A Ga atom (bonded to 4 O at 1.83 to 1.92 Å) in non-crystalline In–Ga–Zn oxide with [In]:[Ga]:[Zn] = 1:4:1 (melt-quench model no. 3, without defects) was studied in LAK on r²SCAN geometries (remark: such values missed their lab check; a learned potential made the glass), where its ⁷¹Ga quadrupole coupling C_Q (eQV_zz/h) equals 13.2 MHz.
A Ga atom (bonded to 4 O; 3.70 Å from the defect) at interstitial H (charge -1; as H on metal; nearest metals Ga at 1.6 Å, In at 2.1 Å, Ga at 3.0 Å, Ga at 3.0 Å and Ga at 3.3 Å) in amorphous In-Ga mixed oxide with a molar In-to-Ga ratio of 1:5 was studied in LAK on r²SCAN geometries (remark: such values missed their lab check; a learned potential made the glass; usually not the lowest form at this charge), where its ⁷¹Ga quadrupole coupling C_Q (eQV_zz/h) equals 29.3 MHz.
Within HSE06 on r²SCAN geometries, a Ga atom (bonded to 4 O; to 5 O without the defect; 3.84 Å from the defect) at an O vacancy (charge 0; the missing O was bonded to 4 Ga; nearest metals Ga at 1.2 Å, Ga at 1.7 Å, Ga at 2.2 Å, Ga at 2.5 Å and Ga at 3.5 Å) in amorphous-phase Ga$_{2}$O$_{3}$ (remark: such values missed their lab check; a learned potential made the glass) is found to have a ⁷¹Ga quadrupole coupling C_Q (eQV_zz/h) of 23.4 MHz.
A Ga atom (bonded to 5 O and 1 H; to 5 O without the defect; 1.73 Å from the defect) at interstitial H (charge -1; as H on metal; nearest metals Zn at 1.7 Å, Ga at 1.7 Å, Zn at 2.8 Å, Ga at 3.1 Å and Ga at 3.1 Å) in amorphous Ga-Zn mixed oxide with a molar Ga-to-Zn ratio of 5:1 was studied in r2SCAN (remark: such values missed their lab check; a learned potential made the glass; usually not the lowest form at this charge), where its ⁷¹Ga quadrupole coupling C_Q (eQV_zz/h) equals -5.7 MHz and its EFG asymmetry parameter η equals 0.56.
A Ga atom (bonded to 4 O; 2.69 Å from the defect) at an O vacancy with one H 2.3 Å away (charge -1; as H on metal; the missing O was bonded to 2 Ga and 1 Zn; the metals nearest to the vacant site are Zn at 1.2 Å, Ga at 1.7 Å, Ga at 2.5 Å, Ga at 3.0 Å and Ga at 3.1 Å) in amorphous Ga-Zn mixed oxide with a molar Ga-to-Zn ratio of 2:1 was studied in r2SCAN (remark: such values missed their lab check; a learned potential made the glass; metals trap two of the electrons), where its ⁷¹Ga quadrupole coupling C_Q (eQV_zz/h) equals -16.0 MHz and its EFG asymmetry parameter η equals 0.77.
Within HSE06 on r²SCAN geometries, a Ga atom (bonded to 4 O; 3.31 Å from the defect) at interstitial H (charge -1; as H on metal; nearest metals In at 1.8 Å, In at 1.9 Å, Ga at 2.6 Å, Ga at 3.0 Å and Ga at 3.1 Å) in amorphous In-Ga mixed oxide with a molar In-to-Ga ratio of 1:2 (remark: such values missed their lab check; a learned potential made the glass; usually not the lowest form at this charge; includes a lasting rearrangement of the glass) is found to have a ⁷¹Ga quadrupole coupling C_Q (eQV_zz/h) of 16.0 MHz.